{"compound": "Ba3B6O11F2", "space_group": "P21", "method": "r²SCAN + SOC", "valence-band spin-splitting energy [meV]": 0.00, "CB spin splitting [meV]": 0.00}
{"compound": "monoclinic Na2Sc2TeS6", "space_group": "C2/m, #12", "method": "r²SCAN + SOC", "valence-band spin-splitting energy [meV]": 0.00, "spin-splitting parameter α of the valence band [eV Å]": 0.00, "CB spin splitting [meV]": 0.00, "spin-splitting strength α in the conduction band [eV Å]": 0.00}
{"compound": "hexagonal Cs2NaAu3(CN)6", "space_group": "P63/mmc, #194", "method": "r²SCAN + SOC", "valence-band spin-splitting energy [meV]": 0.00, "spin-splitting parameter α of the valence band [eV Å]": 0.00, "CB spin splitting [meV]": 0.00, "spin-splitting strength α in the conduction band [eV Å]": 0.00}
{"compound": "monoclinic TeSe2", "space_group": "C2, #5", "method": "r²SCAN + SOC", "valence-band spin-splitting energy [meV]": 200, "CB spin splitting [meV]": 13}
{"compound": "rhombohedral La2O3 (lanthanum oxide)", "space_group": "R-3c, #167", "method": "r²SCAN + SOC", "valence-band spin-splitting energy [meV]": 0.00, "spin-splitting parameter α of the valence band [eV Å]": 0.00, "CB spin splitting [meV]": 0.00, "spin-splitting strength α in the conduction band [eV Å]": 0.00}
{"compound": "triclinic C11H12O5", "space_group": "P1, #1", "method": "r²SCAN + SOC", "valence-band spin-splitting energy [meV]": 0.00, "CB spin splitting [meV]": 0.00}
{"compound": "Na5SrCl7", "space_group": "Cmcm", "method": "r²SCAN + SOC", "valence-band spin-splitting energy [meV]": 0.00, "spin-splitting parameter α of the valence band [eV Å]": 0.00, "CB spin splitting [meV]": 0.00, "spin-splitting strength α in the conduction band [eV Å]": 0.00}
{"compound": "monoclinic Rb2CeBr6", "space_group": "P21/c, #14", "method": "r²SCAN + SOC", "valence-band spin-splitting energy [meV]": 0.00, "spin-splitting parameter α of the valence band [eV Å]": 0.00, "CB spin splitting [meV]": 0.00, "spin-splitting strength α in the conduction band [eV Å]": 0.00}
{"compound": "monoclinic Tl2PdF4", "space_group": "C2/m, #12", "method": "r²SCAN + SOC", "valence-band spin-splitting energy [meV]": 0.00, "spin-splitting parameter α of the valence band [eV Å]": 0.00, "CB spin splitting [meV]": 0.00, "spin-splitting strength α in the conduction band [eV Å]": 0.00}
{"compound": "orthorhombic Ag3VSe2S2", "space_group": "Cmm2, #35", "method": "r²SCAN + SOC", "valence-band spin-splitting energy [meV]": 9, "spin-splitting parameter α of the valence band [eV Å]": 0.22, "CB spin splitting [meV]": 0.00}
{"compound": "FrAlH4", "space_group": "I41/amd", "method": "r²SCAN + SOC", "valence-band spin-splitting energy [meV]": 0.00, "spin-splitting parameter α of the valence band [eV Å]": 0.00, "CB spin splitting [meV]": 0.00, "spin-splitting strength α in the conduction band [eV Å]": 0.00}
{"compound": "orthorhombic Cs2SnI3Cl", "space_group": "Immm, #71", "method": "r²SCAN + SOC", "valence-band spin-splitting energy [meV]": 0.00, "spin-splitting parameter α of the valence band [eV Å]": 0.00, "CB spin splitting [meV]": 0.00, "spin-splitting strength α in the conduction band [eV Å]": 0.00}